First-principles data

We ran DFT (r2SCAN) on Rh$_6$Pt (C2/m) and found that its average volume of rhodium atoms by Bader partitioning is 13.6 Å³ and its average volume of platinum atoms by Bader partitioning is 15.7 Å³. We ran r2SCAN+rVV10 on Li$_4$Sm$_3$TbTe$_8$ (R$\bar{3}$m) and found that its in-plane electron effective mass m*$_{ab}$ is 0.39 m0 and its m$_e$* along c is 0.49 m0. When SbCl$_4$F (I$\bar{4}$) is calculated with r2SCAN+rVV10, the in-plane electron effective mass m*$_{ab}$ is 1.0 m0 and the m$_e$* along c is 0.40 m0. We ran DFT (r2SCAN) on Ca5Pt2Ag2 (Cmce) and found that its Drude plasma frequency is 3.06 eV, its rms Fermi velocity ⟨v_F²⟩^(1/2) is 4.20 ×10⁵ m/s, its ρ$_0$ × λ is 24.6 ×10⁻¹⁶ Ω m², its ω$_p$,min is 2.83 eV, its highest plasma frequency ω$_p$ in any direction is 3.22 eV and its ρλ along the most favorable axis is 21.5 ×10⁻¹⁶ Ω m².